- NbW3Si8 [Pmmm]: MACE-MPA-0 (machine-learned potential) (remark: without LO-TO splitting) highest Γ-point phonon frequency 405 cm-1
- CaAg2SiS3Se [P1]: DFT-HSE06 calculated band gap 1.57 eV
- FeMn3B2 [Fmm2], -1% biaxial strain in the (001) plane: DFT-r2SCAN (remark: without LO-TO splitting) highest Γ-point phonon frequency 635 cm-1
- Ba3GeS2O3 [R3m]: DFT-PBEsol E_f -2.11 eV/atom
- Sc2ZrZn [P4/mmm]: DFT-PBEsol C33 103.8 GPa, C44 59.89 GPa, Poisson's ratio (Hill) 0.274, polycrystalline longitudinal sound velocity 5.136 km/s, transverse wave speed cT in a polycrystalline solid 2.866 km/s, Debye temperature ΘD from the average sound velocity 348.1 K
- ordered PtNiGe0.5Si0.5 [P4mm]: DFT-PBEsol room-temperature resistivity 10.7 uOhm cm
- CoAl4As4Se [R3m]: TASK net spin moment 0.30 μB/atom
- Mg2Zn3S2SeTe2 [Cm]: PET-OMat-S (machine-learned potential) bulk modulus K 48 GPa
- CuInSn [R-3m]: DFT-PBEsol E_f -0.03 eV/atom
- Cs2RbTlCl4 [I4/mmm], +2% uniaxial strain along [001]: DFT (LDA) frequency of the lowest Γ-point optical mode (negative values denote imaginary frequencies) -44.04 cm-1
- BaP [C2/m]: DFT-HSE06 calculated band gap 0.34 eV
- Sc2PtAg [P4/mmm]: DFT-HSE06 mean Fermi speed 7.163 10⁵ m/s
- ZrSn2 [I4/mcm], on the lattice of NbSn2: DFT-r2SCAN frequency of the lowest Γ-point optical mode (negative values denote imaginary frequencies) 52.03 cm-1
- Rh2NiGe [P4/mmm]: DFT-r2SCAN (remark: without LO-TO splitting) highest Γ-point phonon frequency 263 cm-1
- NbVAl [Imma]: PET-OMat-S (machine-learned potential) (remark: without LO-TO splitting) highest Γ-point phonon frequency 484 cm-1
- LaIrAs [I41md], +1% biaxial strain in the (100) plane: DFT-HSE06 volume 22.0 Å³ per atom